Si dangling bond bonded to two C atoms and one N atom near the interface between nitrided SiO2 and 4H-SiC(11-20), 0.6 Å into the 4H-SiC from interface 1, total charge 0, reaction: Si• + H2 → Si-H + H
functional: RPBE
remark: one path at one site in one model; the same calculation in HSE06 missed its lab check
initial-state energy on the reaction path, measured from the bare neutral dangling bond and isolated H2: 0.47 eV
ΔE_FS vs. DB⁰ + H2(g): 1.15 eV
total-energy change from separated reactants to separated products: 0.81 eV

an N dangling bond (backed by two Ga and one Al) near the interface of Si3N4 on the polar faces of Al0.25Ga0.75N, 0.9 Å into the Al0.25Ga0.75N from interface 2, the N face, (000-1), of Al0.25Ga0.75N against Si3N4, total charge 0, reaction: N• + H2 → N-H + H
functional: LC-ωPBE
remark: one path at one site in one model; the released atom ends up bonded, not free; an end point may not be fully relaxed; not checked against measurements
initial-state energy on the reaction path, measured from the bare neutral dangling bond and isolated H2: 0.14 eV
total-energy change from separated reactants to separated products: -0.45 eV

silicon dangling bond with two Si neighbors and one O neighbor, near the interface between Si(001) and HfO2, 0.4 Å into the Si from interface 1, the upper (001) face of Si against HfO2, total charge 0, reaction: Si• + H2 → Si-H + H
functional: LC-ωPBE
remark: one path at one site in one model; the released atom ends up bonded, not free; an end point may not be fully relaxed; the same calculation in HSE06 missed its lab check
initial-state energy on the reaction path, measured from the bare neutral dangling bond and isolated H2: 0.22 eV
total-energy change from separated reactants to separated products: 0.81 eV

a Si dangling bond (backed by three O) near the interface of SiO2 on Si(111), 4.8 Å into the amorphous SiO2 from interface 2, total charge 0, reaction: Si• + H2 → Si-H + H
functional: LC-ωPBE
remark: one path at one site in one model; the same calculation in HSE06 missed its lab check
initial-state energy on the reaction path, measured from the bare neutral dangling bond and isolated H2: 0.19 eV
E_TS relative to neutral DB + H2(g): 0.62 eV
ΔE_FS vs. DB⁰ + H2(g): 0.28 eV
total-energy change from separated reactants to separated products: 0.22 eV

Si dangling bond (two Si and one O back bonds) near the interface of Al-doped HfO2/SiO2/Si(001), 0.5 Å into the Si from interface 1, the upper (001) face of Si against SiO2, total charge 0, reaction: Si• + H2 → Si-H + H
functional: DFT (r2SCAN)
remark: one path at one site in one model; the same calculation in HSE06 missed its lab check
initial-state energy on the reaction path, measured from the bare neutral dangling bond and isolated H2: 0.05 eV
E_TS relative to neutral DB + H2(g): 0.94 eV
total-energy change from separated reactants to separated products: 1.01 eV

a Ga dangling bond (backed by three N) near the interface of Al2O3 on Al0.25Ga0.75N(0001), 0.9 Å into the Al0.25Ga0.75N from interface 1, the Ga face, (0001), of Al0.25Ga0.75N against Al2O3, total charge 0, reaction: Ga• + H2 → Ga-H + H
functional: hybrid DFT (HSE06)
remark: one path at one site in one model; not checked against measurements
initial-state energy on the reaction path, measured from the bare neutral dangling bond and isolated H2: 0.91 eV
E_TS relative to neutral DB + H2(g): 1.58 eV
total-energy change from separated reactants to separated products: 1.30 eV

Si dangling bond back-bonded to three Si atoms near the Al2O3/Si(001) interface, 0.5 Å into the Si from interface 2, the lower (001) face of Si against Al2O3, total charge 0, reaction: Si• + H2 → Si-H + H
functional: LC-ωPBE
remark: one path at one site in one model; the released atom ends up bonded, not free; the same calculation in HSE06 missed its lab check
initial-state energy on the reaction path, measured from the bare neutral dangling bond and isolated H2: 0.14 eV
E_TS relative to neutral DB + H2(g): 1.10 eV
ΔE_FS vs. DB⁰ + H2(g): 0.07 eV
total-energy change from separated reactants to separated products: 0.93 eV